First-principles data

Q: What does HSE06 give for Cl substituting for Se (next to 3 Pd) in PtPd2Te4Se2 (space group Cm) (1 in 6) (remark: doubtful: it includes the strain energy of another functional's geometry)?
A: The substitution energy is -0.20 eV.

Q: What does PBEsol give for Pd-site Ag (next to 2 Ge and 9 Pd) in GePd5 (space group C2/m) (1/30 substitution)?
A: The substitution energy is 0.44 eV.

Q: What does LDA give for Zn-site Sn (site 2 of 2) in 4H-zinc(II) sulfide (space group P6_3mc) (1/16 substitution) (remark: doubtful: it includes the strain energy of another functional's geometry)?
A: The substitution energy is 2.44 eV.

Task: estimate the HSE06 result for Br substituting for Cl in Cs2NaFeCl6 (space group I4/mmm) (1 in 18).
Answer: substitution energy 0.42 eV

Q: What does HSE06 give for As-site Sb in chalcopyrite cadmium germanium diarsenide (1/16 substitution)?
A: The substitution energy is 0.42 eV.

Task: estimate the SevenNet-l3i5 (machine-learned potential) result for N-site S (site 5 of 6) in Hf3N6TaZr2 (space group P3m1) (1/24 substitution).
Answer: substitution energy 1.67 eV

Task: estimate the vdW-DF-C09 result for Ga-site Sb (site 1 of 2) in AlGaInP3 (space group Pm) (1/4 substitution) (remark: doubtful: it includes the strain energy of another functional's geometry).
Answer: substitution energy 2.44 eV

Q: What does TM give for Ti-site Mo in Mn2PtTi (space group P4/mmm) (1/8 substitution) (remark: doubtful: it includes the strain energy of another functional's geometry)?
A: The substitution energy is 1.17 eV.